Calculated properties

formula  symmetry  theory  result
ScFe3Co8Ga4  R-3m, rhombohedral  r2SCAN meta-GGA  mean Bader basin volume V_Bader of Sc 9.2 Å3; mean Bader basin volume V_Bader of Fe 10.7 Å3; mean Bader basin volume V_Bader of Co 12.4 Å3; mean Bader basin volume V_Bader of Ga 12.1 Å3
CoNi2Zn8  Immm, orthorhombic  r2SCAN meta-GGA  mean Bader basin volume V_Bader of Co 13.1 Å3; mean Bader basin volume V_Bader of Ni 13.2 Å3; mean Bader basin volume V_Bader of Zn 12.8 Å3
Ru2TiIn  P4/mmm  r2SCAN meta-GGA  mean Bader basin volume V_Bader of Ru 18.7 Å3; mean Bader basin volume V_Bader of Ti 9.1 Å3; mean Bader basin volume V_Bader of In 15.3 Å3
Sr2CaSn6  C2/m, monoclinic  r2SCAN meta-GGA  mean Bader basin volume V_Bader of Sr 22.1 Å3; mean Bader basin volume V_Bader of Ca 15.3 Å3; mean Bader basin volume V_Bader of Sn 36.7 Å3
CdVO3F  P2_1/m, monoclinic  r2SCAN meta-GGA  mean Bader basin volume V_Bader of Cd 14.2 Å3; mean Bader basin volume V_Bader of V 6.5 Å3; mean Bader basin volume V_Bader of O 13.4 Å3; mean Bader basin volume V_Bader of F 13.3 Å3
Ta4MoOSe9  R3m, rhombohedral  r²SCAN+rVV10  mean Bader basin volume V_Bader of Ta 13.6 Å3; mean Bader basin volume V_Bader of Mo 14.1 Å3; mean Bader basin volume V_Bader of O 14.6 Å3; mean Bader basin volume V_Bader of Se 25.3 Å3
Cs2RbAlH6  Fm-3m  r2SCAN meta-GGA  mean Bader basin volume V_Bader of Cs 36.3 Å3; mean Bader basin volume V_Bader of Rb 26.2 Å3; mean Bader basin volume V_Bader of Al 4.8 Å3; mean Bader basin volume V_Bader of H 13.0 Å3
ZrTa8Nb2  C2/m  r2SCAN meta-GGA  mean Bader basin volume V_Bader of Zr 15.6 Å3; mean Bader basin volume V_Bader of Ta 19.2 Å3; mean Bader basin volume V_Bader of Nb 17.1 Å3
Sr2Pd7Al12  P-6, hexagonal  r2SCAN meta-GGA  mean Bader basin volume V_Bader of Sr 18.1 Å3; mean Bader basin volume V_Bader of Pd 29.6 Å3; mean Bader basin volume V_Bader of Al 10.0 Å3
LaYGa2  P4/mmm, tetragonal  r2SCAN meta-GGA  mean Bader basin volume V_Bader of La 24.7 Å3; mean Bader basin volume V_Bader of Y 17.2 Å3; mean Bader basin volume V_Bader of Ga 28.4 Å3
GdPt2InSi  P4/nmm, tetragonal  r2SCAN meta-GGA  mean Bader basin volume V_Bader of Gd 17.3 Å3; mean Bader basin volume V_Bader of Pt 24.5 Å3; mean Bader basin volume V_Bader of In 19.2 Å3; mean Bader basin volume V_Bader of Si 10.9 Å3
KCu(HSeO3)2Br  P2/c, monoclinic  r²SCAN+U  mean Bader basin volume V_Bader of K 20.0 Å3; mean Bader basin volume V_Bader of Cu 10.3 Å3; mean Bader basin volume V_Bader of H 1.5 Å3; mean Bader basin volume V_Bader of Se 15.4 Å3; mean Bader basin volume V_Bader of Br 37.2 Å3; mean Bader basin volume V_Bader of O 15.5 Å3
Ca2Au5Zn5  Pmmm  r2SCAN meta-GGA  mean Bader basin volume V_Bader of Ca 14.2 Å3; mean Bader basin volume V_Bader of Au 23.3 Å3; mean Bader basin volume V_Bader of Zn 15.8 Å3
TiPd5Al4  P4/mmm, tetragonal  r2SCAN meta-GGA  mean Bader basin volume V_Bader of Ti 11.2 Å3; mean Bader basin volume V_Bader of Pd 21.6 Å3; mean Bader basin volume V_Bader of Al 6.5 Å3
Mg5FeRh6  Immm, orthorhombic  r2SCAN meta-GGA  mean Bader basin volume V_Bader of Mg 5.1 Å3; mean Bader basin volume V_Bader of Fe 11.0 Å3; mean Bader basin volume V_Bader of Rh 22.8 Å3
BaCe2MnS5  I4/mcm, tetragonal  r2SCAN meta-GGA  mean Bader basin volume V_Bader of Ba 26.5 Å3; mean Bader basin volume V_Bader of Ce 19.7 Å3; mean Bader basin volume V_Bader of Mn 12.8 Å3; mean Bader basin volume V_Bader of S 27.6 Å3